HSE06 on r2SCAN geometries run on a-InGaZnO4 obtained at a quenching rate of 270 K ps⁻¹, Zn atom (bonded to 4 O; 2.36 Å from the defect) at interstitial H (charge +1; as a hydroxyl; nearest metals Zn at 2.4 Å, Zn at 2.5 Å, Zn at 2.6 Å, Ga at 2.6 Å and In at 2.6 Å) (remark: such values missed their lab check; a learned potential made the glass) finished: electric quadrupole interaction constant C_Q(⁶⁷Zn) = -29.1 MHz
HSE06 on r2SCAN geometries run on amorphous In-Zn-O with In:Zn = 1:3, Zn atom (neighbours O at 1.93, 1.94 and 2.04 Å; H at 1.59 Å; nearest metal Zn at 2.64 Å; 1.59 Å from the defect) at an O vacancy holding two H (charge 0; as two H on metals; the missing O was bonded to 2 In and 2 Zn; nearest metals Zn at 1.9 Å, Zn at 2.3 Å, In at 2.4 Å, In at 2.6 Å and Zn at 2.7 Å) (remark: such values missed their lab check; a learned potential made the glass; includes a lasting rearrangement of the glass) finished: electric quadrupole interaction constant C_Q(⁶⁷Zn) = 18.4 MHz, electric field gradient asymmetry parameter = 0.82